Computed values

## tetragonal LiRbO(001) slab in P4/nmm
HSE06, as a correction to r²SCAN+rVV10 results
IP (HSE06): 1.47 eV
HSE06 electron affinity: -1.83 eV

## monoclinic Ca₂Hg₅Cd₅O₁₂H₂Cl₂(001) slab in P2₁/m
HSE06, as a correction to r²SCAN+rVV10 results
IP (HSE06): 7.37 eV
electron affinity χ of the lowest-energy surface calculated with HSE06: 4.53 eV

## monoclinic scandium orthovanadate (ScVO₄) in P2/c, (010)-oriented surface
HSE06, as a correction to r²SCAN+rVV10 results
IP (HSE06): 8.61 eV
electron affinity χ of the lowest-energy surface calculated with HSE06: 5.24 eV

## monoclinic nickel(II) molybdate (NiMoO₄) in P2/c, (010)-oriented surface
HSE06, as a correction to r²SCAN+U+rVV10 results
IP (HSE06): 8.82 eV
electron affinity χ of the lowest-energy surface calculated with HSE06: 5.04 eV